With optB86b-vdW, we obtain for neutral interstitial carbon in Mn-Pt-Ni compound Mn$_{2}$PtNi$_{9}$ [#65] (calculated in a cell of 24 atoms) a density of states within about 0.4 eV of the Fermi level of 1.257 states/eV per atom, a spin polarisation near the Fermi level of -1.64 %, a net spin moment of the cell of 18.99 μB and a largest spin moment on one atom of 3.223 μB.

Calculations on Al substituting for Zn (next to 1 Ge and 4 Zn) in Sr2Zn5Ge3 [Cmm2] (1 in 15) with TM yield a density of states within about 0.4 eV of the Fermi level of 0.246 states/eV per atom.

Calculations on SrCo$_{2}$P$_{4}$ (strontium cobalt phosphide) [#139] with DFT (LDA) yield a density of states within about 0.4 eV of the Fermi level of 0.548 states/eV per atom.

Calculations on indium substituting for zirconium in CrB-type ZrSi (1 out of 12) with DFT (LDA) yield a density of states within about 0.4 eV of the Fermi level of 0.422 states/eV per atom.

Calculations on a neutral Ir-on-Co antisite in Ir2Rh9Co [P4/mmm] (48-atom cell) with DFT-r2SCAN (remark: not the ground state) yield a density of states within about 0.4 eV of the Fermi level of 1.160 states/eV per atom, a spin polarisation near the Fermi level of -0.17 %, a net spin moment of the cell of 8.541 μB and a largest spin moment on one atom of 2.227 μB.

With DFT-r2SCAN, we obtain for Mo2Ta3NbAl2C6 [Pm] a density of states within about 0.4 eV of the Fermi level of 0.358 states/eV per atom and an energy of mixing from MoNb2AlC3 and MoTa2AlC3 in the R3m structure of -5.172 meV/atom.

With DFT-PBEsol, we obtain for vanadium substituting for titanium (site 2 of 2) in Zr$_{2}$Ti$_{4}$CrN$_{7}$ (zirconium titanium chromium nitride) [#139] (doped with 25% vanadium) (remark: not the ground state; doubtful) a density of states within about 0.4 eV of the Fermi level of 0.488 states/eV per atom, a net spin moment of the cell of 2.526 μB and a largest spin moment on one atom of 2.056 μB.

With DFT (LDA), we obtain for neutral antisite scandium on the sulfur sublattice in ScZrS (scandium zirconium sulfide) [#129] (calculated in a cell of 24 atoms) a density of states within about 0.4 eV of the Fermi level of 0.885 states/eV per atom.

Calculations on Sc$_{5}$Si$_{3}$ (scandium silicide) [#193] with mTASK yield a density of states within about 0.4 eV of the Fermi level of 0.475 states/eV per atom.

Calculations on ScNi$_{6}$Si$_{6}$ (scandium nickel silicide) [#191] with DFT-PBEsol yield a density of states within about 0.4 eV of the Fermi level of 0.501 states/eV per atom, a shear modulus (Hill average) of 95.38 GPa, a Young's modulus (Hill average) of 244.9 GPa, an elastic constant C11 of 281.9 GPa, an elastic constant C12 of 129.4 GPa and an elastic constant C13 of 112.9 GPa.

Calculations on silver substituting for palladium in Pt-Pd-Ni compound PtPdNi$_{3}$ [#12] (1 out of 6) with DFT-r2SCAN yield a density of states within about 0.4 eV of the Fermi level of 0.969 states/eV per atom, a spin polarisation near the Fermi level of -65.03 %, a net spin moment of the cell of 17.94 μB and a largest spin moment on one atom of 0.958 μB.

With DFT-HSE06, we obtain for tin substituting for aluminum (site 1 of 4) in Cu-Al compound CuAl$_{3}$ [#166] (1 out of 24) a density of states within about 0.4 eV of the Fermi level of 0.338 states/eV per atom.